DFT results

C15 LaNi2 / DFT (PBEsol) / density of electronic states g(E) within roughly 0.2 eV on either side of the Fermi level 0.592 states/eV per atom / Hill-averaged shear modulus G_H 34.09 GPa / VRH-averaged elastic modulus E 93.21 GPa / elastic stiffness c11 155.2 GPa / elastic stiffness c12 97.82 GPa / elastic stiffness c44 38.25 GPa
alpha-Ti (P63/mmc), at 15 GPa / SCAN / density of electronic states g(E) within roughly 0.2 eV on either side of the Fermi level 0.838 states/eV per atom / mean Fermi speed 3.173 10⁵ m/s
Ni2C (I4/mcm), constrained to the Ni2B lattice / AM05 / density of electronic states g(E) within roughly 0.2 eV on either side of the Fermi level 0.539 states/eV per atom
L12 ScPd3 (Pm-3m) / DFT (PBEsol) / density of electronic states g(E) within roughly 0.2 eV on either side of the Fermi level 0.637 states/eV per atom / mean Fermi speed 3.758 10⁵ m/s / intraband plasma frequency ω_p (isotropic average) 4.826 eV / orientationally averaged ρλ figure of merit 11.18 10⁻¹⁶ Ω m²